{"formula": "Mg₃Au₂AgY₃", "sg": "Amm2", "xc": "r2SCAN", "remark": "doubtful: the cell and its end members may not have kept one structure", "E_mix (ref. YAgMg and YAuMg, both P6̄2m) [meV/atom]": -1.233}